1. Ba$_{3}$In$_{6}$Al$_{6}$Si$_{6}$O$_{32}$F$_{2}$ (P$\bar{1}$, triclinic): DFT (r2SCAN) calculated band gap 2.9 eV
2. NaLu$_{2}$AgO$_{4}$ (P$\bar{3}$m1, trigonal): r2SCAN+rVV10 energy of formation -2.8 eV per atom
3. FeMoO4 (P2/c): r2SCAN+U volume 11 Å³ per atom
4. Zr2NbN3 (I4/mmm), neutral N vacancy, N-rich: DFT (r2SCAN) defect formation energy 1.5 eV
5. Sr$_{11}$HgZn$_{24}$O$_{36}$ (P2/m, monoclinic): hybrid DFT (HSE06) net moment 0.0 μB per atom
6. TlAlS2 (C2/c), (001) surface: HSE06, with the vacuum from r2SCAN+rVV10 ionisation energy by HSE06 at the most stable face 6.09 eV
7. Nb$_{10}$O$_{23}$ (C2/m, monoclinic), (001) surface plane: DFT (r2SCAN) surface energy 0.7 J/m²
8. PaPt$_{3}$ (P6$_{3}$/mmc, hexagonal), (10$\bar{1}$0) surface plane: DFT (r2SCAN) work function 4.7 eV
9. Cu$_{2}$NiSn (Pmn2$_{1}$, orthorhombic): hybrid DFT (HSE06) calculated band gap 0.0 eV
10. antiperovskite Fe$_{3}$PtN: DFT (r2SCAN) largest atomic moment 2.66 μB, magnetisation 1.79 T, size of the spin polarisation at Fermi level 71 %, lead of parallel spins over the best other order 92 meV per magnetic atom [experimental value: saturation moment per atom 1.55 μB]
11. TiW$_{2}$Al (Fm$\bar{3}$m, cubic): DFT (r2SCAN) largest atomic moment 0.19 μB, magnetisation 0.09 T, size of the spin polarisation at Fermi level 9 %
12. PdW$_{2}$N$_{3}$ (P$\bar{6}$m2, hexagonal), (10$\bar{1}$1) surface plane: DFT (r2SCAN) surface energy 2.3 J/m²
13. B2 ScAl (Pm-3m): DFT (r2SCAN) volume 19 Å³ per atom
14. LuScAs$_{2}$ (R$\bar{3}$m, rhombohedral), (10$\bar{1}$7) surface plane, slab: large: learned potential, on a structure that it relaxed and DFT didn't adsorption energy of O by a learned potential, on a structure that it relaxed and DFT didn't -0.46 eV
15. Bi2In4S9 (P21/m): r2SCAN+rVV10 net moment 0.0 μB per atom
16. Ti$_{4}$Nb$_{2}$V$_{2}$Re$_{4}$Hg$_{3}$ (Cmmm, orthorhombic): DFT (r2SCAN) bulk modulus 157 GPa
17. KAlSi$_{3}$CS$_{6}$ (R3m, rhombohedral): r2SCAN+rVV10 net moment 0.0 μB per atom
18. cristobalite-type boron arsenate: r2SCAN+rVV10 density 3.71 g/cm³, energy above competing phases -53 meV/atom, cohesive energy 5.33 eV/atom [experimental value: density 3.64 g/cm³ (tetragonal, 298 K)]
19. Fe$_{3}$Co$_{4}$Zn (R$\bar{3}$m, rhombohedral): DFT (r2SCAN) largest atomic moment 2.98 μB, magnetisation 1.88 T, size of the spin polarisation at Fermi level 38 %, lead of parallel spins over the best other order 65 meV per magnetic atom
20. K3Sr16Sm5SbAsS22 (Cm): hybrid DFT (HSE06) (remark: 4f levels left out) calculated band gap 2.0 eV
21. Ta$_{4}$Ag$_{3}$Al$_{4}$C$_{2}$ (P$\bar{3}$m1, trigonal): DFT (r2SCAN) density 9.86 g/cm³, energy above competing phases 43 meV/atom, cohesive energy 5.76 eV/atom, states at Fermi level 0.20 per eV per atom
22. BaLa$_{2}$AlO$_{4}$N (I4/mcm, tetragonal): DFT (r2SCAN) shear modulus 64 GPa, Young's modulus 163 GPa
23. Tl$_{2}$Ta$_{3}$HS$_{6}$ (P6$_{3}$/mcm, hexagonal): r2SCAN+rVV10 energy of formation -1.0 eV per atom
24. Cs$_{18}$Br$_{19}$ (P2/m, monoclinic): hybrid DFT (HSE06) calculated band gap 3.1 eV